* BiVO4 (P-43m): r²SCAN density 5.24 g/cm³, cohesive energy 5.05 eV/atom [measured: BiVO4 (pucherite, Pbcn): density 6.63 g/cm³ (calculated from unit cell, X-ray)]
* PtSiS (P213), (201) surface: r2SCAN+rVV10 (remark: may be polar) surface energy 1.77 J/m2